RPBE//rev-vdW-DF2 gives the reaction SiCl2N(CH3)2* → N(CH3)2* + SiCl2* on Si-terminated TaSi2(10-12) (remark: the barrier may be far too high, as the path may not begin at the reactant's lowest pose) an activation energy from the adsorbed reactant of 0.96 eV.

r2SCAN+rVV10//rev-vdW-DF2 gives Al(CH3)2F(ads) → Al(CH3)2(ads) + F(ads) on the Mo(110) surface (remark: the same calculation in rev-vdW-DF2 missed its lab check; a pose with a barely broken bond is lower) an activation energy from the adsorbed reactant of 0.54 eV.

rev-vdW-DF2 gives decomposition of adsorbed CC(O)CHC(C)O to adsorbed CHC(C)O and adsorbed CCO on Rh(211) with 5.6 preadsorbed O atoms per nm² (surface cell area 1.07 nm²) (remark: this method missed its lab check on clean surfaces' barriers; the layer rearranges into a higher form than its reference, and a lower one may exist; the search may have missed a lower arrangement of the layer) an activation energy from the adsorbed reactant of 0.94 eV, a reverse barrier height, Eb,rev, from products at infinite separation on the surface of 1.13 eV and an ETS(covered) − ETS(clean), both relative to the gas phase of 1.09 eV.

rev-vdW-DF2 predicts that PF3(ads) → PF2(ads) + F(ads) on the Co(0001) surface (remark: this method missed its lab check) has an activation energy from the adsorbed reactant of 1.02 eV and an apparent activation barrier, referenced to the gas-phase reactant of -0.48 eV.

rev-vdW-DF2 predicts that CH3O_ads → HCHO_ads + H_ads on silicon-terminated NiSi2(111) (remark: this method missed its lab check; the barrier may be too low, as DFT didn't follow the whole path) has an activation energy from the adsorbed reactant of 1.81 eV.

optB88-vdW//rev-vdW-DF2 gives the surface reaction CH3CH2CH2(a) → CH3CH2CH(a) + H(a) on the Si termination of hexagonal MoSi2(10-11) (remark: the same calculation in rev-vdW-DF2 missed its lab check) an activation energy from the adsorbed reactant of 0.83 eV.

optB88-vdW//rev-vdW-DF2 predicts that the reaction TiCp(NH)Cl2* → Ti(HCl)CpNCl* on N/Ti-terminated TiN(100) (remark: the same calculation in rev-vdW-DF2 missed its lab check; only an estimate, as no saddle converged; the top lies below the separated reactants or products) has an activation energy from the adsorbed reactant of 2.38 eV.

rev-vdW-DF2 predicts that the reaction TaCp(NH)(CO)* → TaCp(CO)* + NH* on N-terminated ε-TaN(10-11) (remark: this method missed its lab check; the saddle has no imaginary mode on a rigid slab; the barrier may be too low, as DFT didn't follow the whole path) has an activation energy from the adsorbed reactant of 0.38 eV.

rev-vdW-DF2 gives the reaction cyclo[C(O)CCCHCHCHCHCH]* → CCCHCHCHCHCHCO* on Cu(111) (remark: this method missed its lab check; a lower path, on which other bonds change too, may exist) an activation energy from the adsorbed reactant of 1.56 eV.

RPBE//rev-vdW-DF2 gives the reaction CO* → C* + O* on Ru/Si-terminated CsCl-type RuSi(110) (remark: a much lower path may exist) an activation energy from the adsorbed reactant of 3.33 eV and an apparent activation barrier, referenced to the gas-phase reactant of 1.93 eV.

optB88-vdW//rev-vdW-DF2 predicts that the reaction Ru(acac)3* → Ru(CH3C(O)CHC(CH2)O)(acac)2* + H* on Ru(0001) precovered with 0.6 acac per nm² (1.59 nm² cell, acac: acetylacetonate) (remark: the same calculation in rev-vdW-DF2 missed its lab check on clean surfaces' barriers) has an activation energy from the adsorbed reactant of 0.26 eV and an ETS(covered) − ETS(clean), both relative to the gas phase of -0.09 eV.

rev-vdW-DF2 predicts that the reaction CH2N* → CH2* + N* on Ir(111) (remark: this method missed its lab check) has an activation energy from the adsorbed reactant of 1.61 eV.

rev-vdW-DF2 predicts that CH3CHCH2(ads) → CH3CHCH(ads) + H(ads) on Al-terminated θ-phase CuAl2(001) (remark: this method missed its lab check) has an activation energy from the adsorbed reactant of 1.38 eV and an apparent activation barrier, referenced to the gas-phase reactant of 0.29 eV.

RPBE//rev-vdW-DF2 gives the reaction Ti(N(CH3)2)3* → Ti(N(CH3)2)2* + N(CH3)2* on Si-terminated C49-TiSi2(021) (axes a < c < b) an activation energy from the adsorbed reactant of 0.08 eV.

rev-vdW-DF2 gives WO3(ads) → WO2(ads) + O(ads) on the W(110) surface (remark: this method missed its lab check) an activation energy from the adsorbed reactant of 0.49 eV and an apparent activation barrier, referenced to the gas-phase reactant of -5.54 eV.

optB88-vdW//rev-vdW-DF2 predicts that Mo(NH2)Br2* → MoBr2* + NH2* on the Mo/N-terminated β-Mo2N(001) surface (remark: the same calculation in rev-vdW-DF2 missed its lab check) has an activation energy from the adsorbed reactant of 0.57 eV.